Simulation summary

formula; case; method; remark; result
splitting of surface-bound SiI2N(C(CH3)(NCH(CH3)2))(CH(CH3)2) into surface-bound SiI2 and N,N'-diisopropylacetamidinate fragments on the Si-terminated (111) face of CoSi2; iPr-amd: N,N'-diisopropylacetamidinate; RPBE//rev-vdW-DF2; -; activation energy from the adsorbed reactant 0.99 eV
scission of SiCl2F2* into SiCl2F* and F* on the (100) face of the δ phase of Ni2Si terminated by Ni (axes b < a < c); -; optB88-vdW//rev-vdW-DF2; "the same calculation in rev-vdW-DF2 missed its lab check; the path may rise further; only an estimate, as no saddle converged; further bonds break past the saddle"; "activation energy from the adsorbed reactant 0.14 eV; Ea,app (from the gas-phase reactant) -0.64 eV"
the reaction CH3NH2* → CH3* + NH2* on Ni(111); -; rev-vdW-DF2; this method missed its lab check; "activation energy from the adsorbed reactant 1.82 eV; Ea,app (from the gas-phase reactant) 0.67 eV"
loss of one I atom from adsorbed SiClI2 to the surface, forming SiClI* and I*, on Si-terminated MoSi2(112) in the tetragonal phase; -; rev-vdW-DF2; this method missed its lab check; activation energy from the adsorbed reactant 0.03 eV